First-principles data

Formula  Symmetry  System  Theory  Remark  Result
tetragonal NiScC2  P4/nmm, tetragonal  -  r2SCAN meta-GGA  -  heat of formation -0.37 eV/atom
hexagonal Hg2Ca  P6/mmm, hexagonal  -  r2SCAN meta-GGA  -  rms vibrational amplitude of calcium along a single axis at T = 298 K 0.134 Å; rms vibrational amplitude of mercury along a single axis at T = 298 K 0.145 Å
Cs3RhO3  Cmcm  -  r²SCAN+rVV10  -  constant-volume specific heat (Cv, 298 K) 0.281 J/(g K)
L12 Pt3Ti  -  -  PBEsol with spin–orbit coupling  -  λ 0.09; share of the total EPC constant due to the three lowest-frequency phonon branches 26 %; SC transition temperature (Tc) 0.00 K; T_c (anisotropic) 0.00 K; renormalized Sommerfeld coefficient γ_0(1 + λ_ep) 2.4 mJ/(K² mol of formula units); sum of the spin-up and spin-down DOS at the Fermi energy 0.23 per eV per atom
trigonal BaSi4O9  P321, trigonal  -  r2SCAN meta-GGA  -  mean coefficient of linear thermal expansion at 100 K 2.3 ppm/°C; mean coefficient of linear thermal expansion at 200 K 3.6 ppm/°C; mean coefficient of linear thermal expansion at room temperature 4.7 ppm/°C; mean coefficient of linear thermal expansion at 400 K 5.4 ppm/°C; mean coefficient of linear thermal expansion at 500 K 5.8 ppm/°C; mean coefficient of linear thermal expansion at 700 K 6.3 ppm/°C
triclinic Ga2BaGeSe6  P1, triclinic  -  r2SCAN meta-GGA  signs depend on the cell's orientation  SHG tensor component d11 35.9 pm/V; SHG tensor component d22 24.4 pm/V; SHG tensor component d23 -23.0 pm/V; SHG tensor component d16 21.1 pm/V; SHG tensor component d12 -14.8 pm/V; SHG tensor component d32 11.6 pm/V
monoclinic Pd2OF3  Pm, monoclinic  -  PBEsol+U  signs depend on the cell's orientation  piezoelectric charge constant (d11) -1.9 pC/N; piezoelectric charge constant (d12) 0.2 pC/N; piezoelectric charge constant (d13) 3.2 pC/N; piezoelectric charge constant (d15) -0.6 pC/N; piezoelectric charge constant (d24) 0.7 pC/N; piezoelectric charge constant (d26) -4.0 pC/N
cubic AlBa2SbO6  Fm-3m, cubic  -  r2SCAN meta-GGA  -  thermal expansion contribution to the band gap temperature coefficient at room temperature -0.37 meV/K; zero-point lattice expansion (ZPLE) contribution to the band gap ZPR -100 meV; ΔE_g(300 K) from thermal expansion (incl. zero-point) -166 meV
Sr4Al6O12Te  I-43m  holes  HSE06 with spin–orbit coupling  The holes are so heavy that they may hop rather than move in bands, which the calculation assumes  absolute Seebeck coefficient S(T = 300 K) at doping level N = 1e+18 cm⁻³ 762 μV/K; absolute Seebeck coefficient S(T = 300 K) at doping level N = 1e+19 cm⁻³ 563 μV/K; absolute Seebeck coefficient S(T = 300 K) at doping level N = 1e+20 cm⁻³ 364 μV/K; absolute Seebeck coefficient S(T = 300 K) at doping level N = 1e+21 cm⁻³ 161 μV/K
monoclinic Ti4La2O11  C2/c, monoclinic  -  r2SCAN meta-GGA  -  highest polar longitudinal optical phonon frequency 830 cm^-1
orthorhombic Zr3Sr5F22  P21212, orthorhombic  -  r2SCAN meta-GGA  signs depend on the cell's orientation  electronic contribution to the Pockels coefficient r52 0.00 pm/V; electronic contribution to the Pockels coefficient r63 0.00 pm/V; electronic contribution to the Pockels coefficient r41 0.00 pm/V
monoclinic K3Rh(C2O4)2Cl2·4H2O  C2/m, monoclinic  -  r2SCAN meta-GGA  -  rms vibrational amplitude of potassium along a single axis at T = 298 K 0.168 Å; rms vibrational amplitude of rhodium along a single axis at T = 298 K 0.112 Å; rms vibrational amplitude of hydrogen along a single axis at T = 298 K 0.235 Å; rms vibrational amplitude of carbon along a single axis at T = 298 K 0.133 Å; rms vibrational amplitude of oxygen along a single axis at T = 298 K 0.163 Å; rms vibrational amplitude of chlorine along a single axis at T = 298 K 0.144 Å